r²SCAN+D4 run on Zr2Al4C5 [R-3m] finished: net spin moment = 0.00 μ_B/atom
r²SCAN+U run on InMoO3 [R3c], (11-23) surface (remark: may be polar) finished: surface energy per unit area = 1.57 J/m^2